| compound | space group | method | energy of formation [eV/atom] |
|---|---|---|---|
| monoclinic intermetallic Gd$_4$ZrNiBi$_9$ | P2/c | PBE+U | -0.41 |